Calculated properties

formula; symmetry; case; functional; remark; result
Ca2MnN3; C2/c; at 600 K; r²SCAN; -; "wavenumber below which modes carry 50% of the heat in a polycrystal with 100 nm grains 100 cm-1; wavenumber below which modes carry 90% of the heat in a polycrystal with 100 nm grains 428 cm-1"
monoclinic ordered Mg0.5Zn0.5SiO3; No. 15; 300 K; r²SCAN; -; "cubic anharmonic force as a percentage of the harmonic force at classical thermal displacements 13; percentage contribution of four-phonon processes to the scattering of heat-carrying phonons 8; coherence contribution to lattice thermal conductivity in percent 8"
monoclinic La2 Mg1 O6 Ti1; No. 14; 600 K; r²SCAN; -; "intragranular κ_lat along the a axis (grain size 100 nm) 2.1 W/m-K; single-grain lattice thermal conductivity κ_l (b axis, 100 nm grain) 1.9 W/m-K; intragranular κ_lat along the c axis (grain size 100 nm) 2.1 W/m-K"
trigonal Bi1 O6 Pd1 Te1; No. 163; -; r2SCAN and HSE06; -; "high-frequency dielectric constant ε_∞ 5.83; ε_ion 16.5; n 2.42; birefringence 0.210; sub-bandgap reflectance 0.172; electronic polarisability 17.8 Å³ per formula unit"
triclinic F5 O7 V6; No. 1; -; r2SCAN+U and HSE06; -; "maximum thickness-shear electromechanical coupling coefficient k² 0.7 %; highest transverse thin-film piezoelectric coefficient e_31,f 0.46 C/m²; max. energy harvesting FoM 1.2 GPa"
Heusler Co2NbSn; -; -; r²SCAN; -; "pressure coefficient dω/dp of the highest optical phonon 2.3 cm-1/GPa; Grüneisen constant of the highest-frequency vibration 2.07; lowest mode Grüneisen constant from 50 cm-1 upwards 1.86; volumetric elastic modulus 187 GPa"
monoclinic Al2 As2 Ba1; No. 14; -; HSE06+SOC; -; intrinsic Seebeck coefficient at 900 K with DOS scattering -339 μV K⁻¹
orthorhombic O4 Pr4 Se3; No. 38; 300 K; r²SCAN; -; "wavenumber below which modes carry 50% of the heat in a polycrystal with 100 nm grains 72 cm-1; wavenumber below which modes carry 90% of the heat in a polycrystal with 100 nm grains 337 cm-1"
tetragonal Ag2 Cd1 Sn1 Te4; No. 121; free carriers (electrons); r2SCAN+SOC; The undoped crystal's own electrons and holes change the coefficient by 10 μV/K or more up to 10¹⁸ per cm³ at 300 K, up to 10¹⁹ at 600 K and up to 10¹⁹ at 900 K, and the second set's often at heavier doping and lower temperature too. Those values hang on the gap, and on giving electrons and holes the same relaxation time. r2SCAN usually makes a gap too narrow. HSE06 gives these bands a gap of 0.38 eV; "Seebeck coefficient (1e+18 cm⁻³ doping, 300 K) -103 μV K⁻¹; Seebeck coefficient (1e+19 cm⁻³ doping, 300 K) -107 μV K⁻¹; Seebeck coefficient (1e+20 cm⁻³ doping, 300 K) -60 μV K⁻¹"
orthorhombic Bi1 Ca1 Li1; No. 62; 300 K; r2SCAN+rVV10; -; "cubic anharmonic force as a percentage of the harmonic force at classical thermal displacements 20; percentage contribution of four-phonon processes to the scattering of heat-carrying phonons 10; coherence contribution to lattice thermal conductivity in percent 2"
tetragonal Bi2 Hf3 Pt4 Sb2; No. 121; free carriers (electrons); HSE06+SOC; -; "Seebeck coefficient (1e+18 cm⁻³ doping, 300 K) -352 μV K⁻¹; Seebeck coefficient (1e+19 cm⁻³ doping, 300 K) -167 μV K⁻¹; Seebeck coefficient (1e+20 cm⁻³ doping, 300 K) -47 μV K⁻¹"
hexagonal ordered W0.75Mo0.25Se2; No. 187; valence-band holes; HSE06+SOC; -; "Seebeck coefficient (1e+18 cm⁻³ doping, 600 K) 616 μV K⁻¹; Seebeck coefficient (1e+19 cm⁻³ doping, 600 K) 418 μV K⁻¹; Seebeck coefficient (1e+20 cm⁻³ doping, 600 K) 224 μV K⁻¹; Seebeck coefficient (1e+21 cm⁻³ doping, 600 K) 62 μV K⁻¹"
orthorhombic Al2 As2 Cs2 O7; No. 44; -; r²SCAN; signs depend on the cell's orientation; "piezoelectric stress constant (e15) -0.28 C/m²; piezoelectric stress constant (e24) -0.11 C/m²; piezoelectric stress constant (e31) -0.32 C/m²; piezoelectric stress constant (e32) -0.15 C/m²; piezoelectric stress constant (e33) 0.38 C/m²"
monoclinic Li2 P2 S6; No. 12; free carriers (electrons); r2SCAN+SOC; -; "Seebeck coefficient (1e+18 cm⁻³ doping, 600 K) -662 μV K⁻¹; Seebeck coefficient (1e+19 cm⁻³ doping, 600 K) -464 μV K⁻¹; Seebeck coefficient (1e+20 cm⁻³ doping, 600 K) -270 μV K⁻¹; Seebeck coefficient (1e+21 cm⁻³ doping, 600 K) -110 μV K⁻¹"
orthorhombic O4 Sn1 Sr2; No. 64; Sr 3d core level, reference: strontium, in space group 225; r²SCAN; -; "BE relative to the VBM 131.25 eV; XPS binding energy shift -2.95 eV; initial-state contribution to the binding energy shift -4.69 eV; final-state contribution to the core-level shift 1.73 eV"
orthorhombic N3 V1 Zn2; No. 36; -; r²SCAN; -; "largest component of the Pockels tensor 6.97 pm/V; (n³r)_max 158 pm/V; maximum n³r/ε with ε along the applied field 9.14 pm/V"